PBE0-D3(BJ)//ωB97X-D3(BJ) predicts that gaseous SnFBr (name: bromofluorotin) (remark: not checked against measurements) has a vertical ionization energy of 10.14 eV, an adiabatic ionization energy of 10.01 eV, a vertical electron affinity of 1.26 eV, an adiabatic electron affinity of 1.46 eV and an anion vertical detachment energy of 1.58 eV.